At the MACE-MPA-0+D3(BJ) (machine-learned potential) level, InGa3Al4Sb8 [R3m] shows a bulk modulus B0 of 56 GPa.
At the GGA-PBEsol level, GdPdSn intermetallic [P-62m, #189] (in the unit cell of GdPdAl) shows a bulk modulus B0 of 152 GPa.
According to SevenNet-0 (machine-learned potential), LuInSe2 [R-3m] has a bulk modulus B0 of 43 GPa.
According to MACE-MPA-0 (machine-learned potential), IrAu7 intermetallic [Fm-3m, #225] has a bulk modulus B0 of 156 GPa.